Simulation summary

According to DFT-PBEsol, Al₃As₂Sb (space group Imm2) has an effective mass of electrons of 0.32 m0.
At the PET-OMat-S (machine-learned potential) level, the (001) facet of ordered Sc₀.₅In₀.₅N (space group I4₁/amd) (4.5 Å thin film) shows an E_surf of 0.89 J m⁻².